Simulation summary

V₂Si₄O₁₁ (No. 2) was studied in r2SCAN+U, where its modulus of rigidity equals 53 GPa and its Young's modulus E equals 135 GPa.

CuMg₂InSe₄ (No. 121) was studied in r2SCAN, where its modulus of rigidity equals 20 GPa and its Young's modulus E equals 53 GPa.

Within r2SCAN, BaBS₃ (No. 14) is found to have a modulus of rigidity of 8 GPa and a Young's modulus E of 22 GPa.

Within r2SCAN, LaMgCu₂ (No. 194) is found to have a modulus of rigidity of 23 GPa and a Young's modulus E of 61 GPa.